DFT results

the Cl2 Co2 O4 Sr3 (101) surface (I4/mmm, No. 139) (t_film = 3.8 Å) was studied in r2SCAN+rVV10, where its work function equals 4.40 eV. the Ba1 Ca1 (100) surface (P4/nmm, No. 129) (t_film = 9.3 Å) was studied in LDA, where its work function equals 1.11 eV. the Ca1 Ga1 Ge1 Pd2 (100) surface (P4/nmm, No. 129) (t_film = 4.2 Å) was studied in r2SCAN+rVV10+SOC, where its work function equals 3.78 eV. Within AM05, the Ge1 Ni3 Pd1 Si1 (11-20) surface (P3m1, No. 156) (t_film = 4.0 Å) is found to have a work function of 4.62 eV. Within r2SCAN+SOC, the Al6 Ru1 Si2 (10-10) surface (P-62m, No. 189) (t_film = 11.7 Å) is found to have a work function of 3.77 eV. the Al1 Mo1 Ru2 (110) surface (P4/mmm, No. 123) (t_film = 8.4 Å) was studied in HSE06, where its work function equals 4.83 eV. the Cu2 In1 Sn1 (001) surface (Pmmn, No. 59) (t_film = 14.3 Å) was studied in HSE12s, where its work function equals 3.85 eV. A (111)-oriented slab of Ir3 Rh1 (thickness of about 9 Å, with substitution of the outermost Rh by Zr) was studied in r²SCAN, where its work function equals 4.67 eV. The (110) surface of Mg5LaAg4 (P4/mmm) (9.3 Å film) was studied in LDA, where its work function equals 3.96 eV. the Al3 Mo2 V2 (0001) surface (R-3m, No. 166) (t_film = 18.4 Å) was studied in SCAN+rVV10, where its work function equals 4.47 eV. the Ge1 Ti1 (001) surface (Cmcm, No. 63) (t_film = 9.2 Å) was studied in r²SCAN, where its work function equals 3.97 eV. Within TASK, the In1 Ir8 (110) surface (I4/mmm, No. 139) (t_film = 11.6 Å) is found to have a work function of 5.20 eV. Within HSE06, the Ca1 Co1 Ga4 Ni2 (11-20) surface (R-3m, No. 166) (t_film = 4.0 Å) is found to have a work function of 4.08 eV. The (010) surface of Pt2AuZn6 (C2/m) (3.8 Å film) was studied in HSE06, where its work function equals 4.00 eV. The (001) surface of Sc3Se2S2 (C2/m) (6.4 Å film) was studied in mTASK, where its work function equals 3.56 eV. A neutral Mn vacancy in a sheet of Mn1 Sb1 Te1 (simulation box of 36 atoms) was studied in HSE06 (remark: doubtful), where its work function equals 4.29 eV. Within HSE06, the (010) surface of TaNb5Ru6 (Immm) (10.3 Å film) is found to have a work function of 3.91 eV. Within r²SCAN, the Cu1 Si3 Y1 (110) surface (P2/m, No. 10) (t_film = 8.4 Å) is found to have a work function of 3.98 eV. Within r²SCAN, the In1 Ni1 O3 (001) surface (Pnma, No. 62) (t_film = 10.2 Å) is found to have a work function of 6.04 eV. the Mg1 Rh5 Zn4 (110) surface (P4/mmm, No. 123) (t_film = 6.4 Å) was studied in BLYP, where its work function equals 4.12 eV. the In2 Mg5 Sn2 (001) surface (C2/m, No. 12) (t_film = 18.5 Å) was studied in SOGGA, where its work function equals 3.69 eV. The (100) surface of Ca2Pt2Sn (Immm) (6.7 Å film) was studied in HSE06, where its work function equals 3.44 eV. A (110)-oriented slab of Pd1 Sc1 (thickness of about 9 Å, with substitution of the outermost Sc by Y) was studied in r²SCAN, where its work function equals 2.34 eV. Within HSE06, the Mo2 Zn1 (10-10) surface (P-3m1, No. 164) (t_film = 15.3 Å) is found to have a work function of 3.83 eV. the Mn2 Ni1 Pt6 (010) surface (Fmmm, No. 69) (t_film = 11.3 Å) was studied in PBEsol (remark: not the ground state), where its work function equals 5.40 eV. A (010)-oriented slab of Ca1 Mg5 Sn6 (~14 Å thick ({110} of the parent tetragonal lattice)) was studied in HSE03, where its work function equals 3.76 eV. Within optPBE-vdW, the In2 S1 Se1 (100) surface (P2/m, No. 10) (t_film = 9.3 Å) is found to have a work function of 5.15 eV. Within vdW-DF-cx, a (010) film of BaSr2FeO5 (about 12 Å thick (on the ordered crystal's own axes), with S for the outermost O) (remark: doubtful) is found to have a work function of 3.33 eV. Within r²SCAN, the Ag1 W3 (010) surface (Immm, No. 71) (t_film = 4.4 Å) is found to have a work function of 4.42 eV. Within PBEsol, the H3 Tm1 (0001) surface (P63/mmc, No. 194) (t_film = 12.8 Å) (remark: doubtful: the run may have ended in a false, metastable or unconverged electronic or spin state) is found to have a work function of 5.25 eV. Within r²SCAN, the (100) surface of SrZnGa2Sn (Imm2) (6.7 Å film) is found to have a work function of 4.04 eV. Within r²SCAN, a (001) film of ScTiIr (about 8 Å thick (on the ordered crystal's own axes)) is found to have a work function of 3.24 eV.